Simulation summary

| Formula | Space group | System | Theory | Result |
|---|---|---|---|---|
| Fe₃SO₆ | R3, rhombohedral | external pressure of 10 GPa | r²SCAN | unit-cell edge length a 5.098 angstrom; c-axis length 14.00 angstrom; mass per unit volume 4.675 g/cc; average nearest-neighbour interatomic distance 1.758 angstrom; shortest Fe–neighbor distance in the first coordination shell 1.813 angstrom; longest Fe bond length in the first coordination shell 2.072 angstrom |
| Ti₉Nb | P6̄m2, hexagonal | +1.5% uniaxial strain parallel to [0001] | r²SCAN | unit-cell edge length a 2.916 angstrom; c-axis length 23.80 angstrom; mass per unit volume 4.961 g/cc; average nearest-neighbour interatomic distance 2.883 angstrom; shortest Nb–neighbor distance in the first coordination shell 2.916 angstrom; longest Nb bond length in the first coordination shell 3.001 angstrom |
| TaNb2VO10 | Pm | - | GGA-PBEsol | unit-cell edge length a 3.925 angstrom; lattice constant b 3.772 angstrom; c-axis length 12.65 angstrom; mass per unit volume 5.123 g/cc; average nearest-neighbour interatomic distance 1.827 angstrom; cell angle beta (conventional cell) 90.05 deg |
| CuIn₅S₄Se₄ | Cmm2, orthorhombic | -3% uniaxial strain parallel to [010] | r²SCAN | unit-cell edge length a 7.981 angstrom; lattice constant b 7.952 angstrom; c-axis length 11.53 angstrom; mass per unit volume 4.910 g/cc; average nearest-neighbour interatomic distance 2.461 angstrom; shortest In–neighbor distance in the first coordination shell 2.449 angstrom |